Computed values

Crystal & System & Theory & Remark & Result \\
\hline
monolayer NbOCl$_{2}$ in the NbOI$_{2}$ structure & at +4% strain along the metal-oxygen chain axis with the other axis held, uniform polarization reversal at fixed lattice, at the transition state & r²SCAN+rVV10 & not checked against measurements & shortest Nb-O distance (Nb with 6 neighbors) 1.77 Å; longest Nb-O distance (Nb with 6 neighbors) 2.25 Å; shortest Nb-Cl distance (Nb with 6 neighbors) 2.44 Å; longest Nb-Cl distance (Nb with 6 neighbors) 2.52 Å \\
gaseous NbO(OH)2⁺ & singlet, cation of: dihydroxooxoniobium & ωB97X-D3(BJ) & - & shortest Nb-O distance (center to ligand) 1.658 Å; longest Nb-O distance (center to ligand) 1.835 Å; smallest O-Nb-O angle 109 degrees; largest O-Nb-O angle 112 degrees \\
gaseous NbO2(OH)⁺ & doublet, cation of: hydroxodioxoniobium & ωB97X-D3(BJ) & - & shortest Nb-O distance (center to ligand) 1.660 Å; longest Nb-O distance (center to ligand) 1.862 Å; smallest O-Nb-O angle 101 degrees; largest O-Nb-O angle 110 degrees \\